When the 96 O atoms in InGaZnO4 in a low-density amorphous state at 5.53 g/cm³ (defect-free, melt-quenched sample 7) is calculated with r2SCAN (remark: such values missed their lab check; a learned potential made the glass), the all-site mean magnitude of C_Q (e²qQ/h) for ¹⁷O is 3.81 MHz, the mean absolute ¹⁷O quadrupolar coupling constant C_Q over the 53 sites coordinated by 3 metal atoms is 4.81 MHz and the mean absolute ¹⁷O quadrupolar coupling constant C_Q over the 42 sites coordinated by 4 metal atoms is 2.53 MHz.

When the 90 O atoms in a-In–Ga–Zn–O with cation ratio In:Ga:Zn = 2:1:3 (defect-free, melt-quenched sample 2) is calculated with r2SCAN (remark: such values missed their lab check; a learned potential made the glass), the all-site mean magnitude of C_Q (e²qQ/h) for ¹⁷O is 3.18 MHz, the mean absolute ¹⁷O quadrupolar coupling constant C_Q over the 27 sites coordinated by 3 metal atoms is 4.27 MHz and the mean absolute ¹⁷O quadrupolar coupling constant C_Q over the 63 sites coordinated by 4 metal atoms is 2.71 MHz.

When the 108 O atoms in a-InGaO (In:Ga = 1:2) (defect-free, melt-quenched sample 1) is calculated with r2SCAN with semicore states (remark: such values missed their lab check; a learned potential made the glass), the all-site mean magnitude of C_Q (e²qQ/h) for ¹⁷O is 4.33 MHz, the mean absolute ¹⁷O quadrupolar coupling constant C_Q over the 76 sites coordinated by 3 metal atoms is 5.08 MHz and the mean absolute ¹⁷O quadrupolar coupling constant C_Q over the 32 sites coordinated by 4 metal atoms is 2.55 MHz.

When the 96 O atoms in amorphous In-Zn oxide (In:Zn = 2:1) (defect-free, quenched sample 1) is calculated with HSE06 on r2SCAN geometries (remark: such values missed their lab check; a learned potential made the glass), the all-site mean magnitude of C_Q (e²qQ/h) for ¹⁷O is 2.88 MHz, the mean absolute ¹⁷O quadrupolar coupling constant C_Q over the 24 sites coordinated by 3 metal atoms is 4.59 MHz, the mean absolute ¹⁷O quadrupolar coupling constant C_Q over the 67 sites coordinated by 4 metal atoms is 2.35 MHz and the mean absolute ¹⁷O quadrupolar coupling constant C_Q over the 5 sites coordinated by 5 metal atoms is 1.68 MHz.

We ran HSE06 on r2SCAN geometries on a-In–Ga–Zn–O with cation ratio In:Ga:Zn = 4:1:1 (defect-free) (remark: such values missed their lab check; a learned potential made the glass) and found that its ¹⁷O C_Q magnitude averaged over sites and over 4 quenched models is 3.38 MHz, its lower end of the range of mean ¹⁷O C_Q magnitudes across 4 quenched samples is 3.12 MHz, its site-averaged absolute NQCC (C_Q) of O-17, maximum among 4 quenched structures is 3.55 MHz, its scatter (1σ) of the mean size of the quadrupole coupling C_Q of ¹⁷O (over 4 quenched samples) is 0.18 MHz, its mean size of the quadrupole coupling C_Q of ⁶⁷Zn (mean over 4 quenched samples) is 24.6 MHz and its mean size of the quadrupole coupling C_Q of ⁶⁷Zn (lowest of 4 quenched samples) is 22.0 MHz.

We ran LAK on r2SCAN geometries on a-In–Ga–Zn–O with cation ratio In:Ga:Zn = 4:2:3 (defect-free) (remark: such values missed their lab check; a learned potential made the glass) and found that its ¹⁷O C_Q magnitude averaged over sites and over 6 quenched models is 3.22 MHz, its lower end of the range of mean ¹⁷O C_Q magnitudes across 6 quenched samples is 3.11 MHz, its site-averaged absolute NQCC (C_Q) of O-17, maximum among 6 quenched structures is 3.38 MHz, its scatter (1σ) of the mean size of the quadrupole coupling C_Q of ¹⁷O (over 6 quenched samples) is 0.10 MHz, its mean size of the quadrupole coupling C_Q of ⁶⁷Zn (mean over 6 quenched samples) is 21.9 MHz and its mean size of the quadrupole coupling C_Q of ⁶⁷Zn (lowest of 6 quenched samples) is 19.9 MHz.

When the 99 O atoms in amorphous In-Ga-Zn oxide (In:Ga:Zn = 1:2:1) (defect-free, quenched sample 1) is calculated with LAK on r2SCAN geometries (remark: such values missed their lab check; a learned potential made the glass), the all-site mean magnitude of C_Q (e²qQ/h) for ¹⁷O is 3.74 MHz, the mean absolute ¹⁷O quadrupolar coupling constant C_Q over the 57 sites coordinated by 3 metal atoms is 4.65 MHz and the mean absolute ¹⁷O quadrupolar coupling constant C_Q over the 42 sites coordinated by 4 metal atoms is 2.50 MHz.

We ran r2SCAN on a-In–Ga–Zn–O with cation ratio In:Ga:Zn = 10:1:1 (defect-free) (remark: such values missed their lab check; a learned potential made the glass) and found that its ¹⁷O C_Q magnitude averaged over sites and over 4 quenched models is 3.05 MHz, its lower end of the range of mean ¹⁷O C_Q magnitudes across 4 quenched samples is 2.95 MHz, its site-averaged absolute NQCC (C_Q) of O-17, maximum among 4 quenched structures is 3.16 MHz, its scatter (1σ) of the mean size of the quadrupole coupling C_Q of ¹⁷O (over 4 quenched samples) is 0.09 MHz, its mean size of the quadrupole coupling C_Q of ⁶⁷Zn (mean over 4 quenched samples) is 21.2 MHz and its mean size of the quadrupole coupling C_Q of ⁶⁷Zn (lowest of 4 quenched samples) is 15.8 MHz.

When the 102 O atoms in a-In–Ga–Zn–O with cation ratio In:Ga:Zn = 3:2:1 (defect-free, melt-quenched sample 1) is calculated with HSE06 on r2SCAN geometries (remark: such values missed their lab check; a learned potential made the glass), the all-site mean magnitude of C_Q (e²qQ/h) for ¹⁷O is 3.86 MHz, the mean absolute ¹⁷O quadrupolar coupling constant C_Q over the 51 sites coordinated by 3 metal atoms is 4.91 MHz and the mean absolute ¹⁷O quadrupolar coupling constant C_Q over the 50 sites coordinated by 4 metal atoms is 2.77 MHz.

We ran HSE06 on r2SCAN geometries on the 98 O atoms in a-In–Ga–Zn–O with cation ratio In:Ga:Zn = 2:2:1 (defect-free, melt-quenched sample 2) (remark: such values missed their lab check; a learned potential made the glass) and found that its all-site mean magnitude of C_Q (e²qQ/h) for ¹⁷O is 4.22 MHz, its mean absolute ¹⁷O quadrupolar coupling constant C_Q over the 65 sites coordinated by 3 metal atoms is 5.05 MHz and its mean absolute ¹⁷O quadrupolar coupling constant C_Q over the 31 sites coordinated by 4 metal atoms is 2.61 MHz.

When Ga2O3 in the amorphous state (defect-free) is calculated with LAK on r2SCAN geometries (remark: such values missed their lab check; a learned potential made the glass), the ¹⁷O C_Q magnitude averaged over sites and over 4 quenched models is 4.77 MHz, the lower end of the range of mean ¹⁷O C_Q magnitudes across 4 quenched samples is 4.68 MHz, the site-averaged absolute NQCC (C_Q) of O-17, maximum among 4 quenched structures is 4.88 MHz, the scatter (1σ) of the mean size of the quadrupole coupling C_Q of ¹⁷O (over 4 quenched samples) is 0.08 MHz, the mean size of the quadrupole coupling C_Q of ⁷¹Ga (mean over 4 quenched samples) is 16.5 MHz and the mean size of the quadrupole coupling C_Q of ⁷¹Ga (lowest of 4 quenched samples) is 16.1 MHz.

When a-InZnO (In:Zn = 1:3) (defect-free) is calculated with HSE06 on r2SCAN geometries (remark: such values missed their lab check; a learned potential made the glass), the ¹⁷O C_Q magnitude averaged over sites and over 4 quenched models is 2.51 MHz, the lower end of the range of mean ¹⁷O C_Q magnitudes across 4 quenched samples is 2.43 MHz, the site-averaged absolute NQCC (C_Q) of O-17, maximum among 4 quenched structures is 2.69 MHz, the scatter (1σ) of the mean size of the quadrupole coupling C_Q of ¹⁷O (over 4 quenched samples) is 0.12 MHz, the mean size of the quadrupole coupling C_Q of ⁶⁷Zn (mean over 4 quenched samples) is 21.1 MHz and the mean size of the quadrupole coupling C_Q of ⁶⁷Zn (lowest of 4 quenched samples) is 20.2 MHz.

We ran r2SCAN on the 84 O atoms in a-GaZnO (Ga:Zn = 1:2) (defect-free, melt-quenched sample 2) (remark: such values missed their lab check; a learned potential made the glass) and found that its all-site mean magnitude of C_Q (e²qQ/h) for ¹⁷O is 3.68 MHz, its mean absolute ¹⁷O quadrupolar coupling constant C_Q over the 39 sites coordinated by 3 metal atoms is 4.83 MHz and its mean absolute ¹⁷O quadrupolar coupling constant C_Q over the 44 sites coordinated by 4 metal atoms is 2.63 MHz.

We ran LAK on r2SCAN geometries on the 98 O atoms in a-In–Ga–Zn–O with cation ratio In:Ga:Zn = 3:1:1 (defect-free, melt-quenched sample 4) (remark: such values missed their lab check; a learned potential made the glass) and found that its all-site mean magnitude of C_Q (e²qQ/h) for ¹⁷O is 3.12 MHz, its mean absolute ¹⁷O quadrupolar coupling constant C_Q over the 42 sites coordinated by 3 metal atoms is 4.10 MHz and its mean absolute ¹⁷O quadrupolar coupling constant C_Q over the 56 sites coordinated by 4 metal atoms is 2.39 MHz.

We ran r2SCAN on the 91 O atoms in a-In–Ga–Zn–O with cation ratio In:Ga:Zn = 2:1:2 (defect-free, melt-quenched sample 4) (remark: such values missed their lab check; a learned potential made the glass) and found that its all-site mean magnitude of C_Q (e²qQ/h) for ¹⁷O is 3.37 MHz, its mean absolute ¹⁷O quadrupolar coupling constant C_Q over the 33 sites coordinated by 3 metal atoms is 4.72 MHz and its mean absolute ¹⁷O quadrupolar coupling constant C_Q over the 57 sites coordinated by 4 metal atoms is 2.63 MHz.

We ran r2SCAN with semicore states on the 84 O atoms in a-In–Ga–Zn–O with cation ratio In:Ga:Zn = 1:3:6 (defect-free, melt-quenched sample 4) (remark: such values missed their lab check; a learned potential made the glass) and found that its all-site mean magnitude of C_Q (e²qQ/h) for ¹⁷O is 3.49 MHz, its mean absolute ¹⁷O quadrupolar coupling constant C_Q over the 32 sites coordinated by 3 metal atoms is 4.86 MHz and its mean absolute ¹⁷O quadrupolar coupling constant C_Q over the 52 sites coordinated by 4 metal atoms is 2.65 MHz.